Computed values

We ran DFT-PBEsol on diffusion of Mn along the (112̄4)[11̄00] symmetric tilt GB in hcp Ru (remark: the same calculation in r2SCAN missed its lab check) and found that its E_seg relative to the most stable bulk Ru site (negative = bound) is -0.10 eV.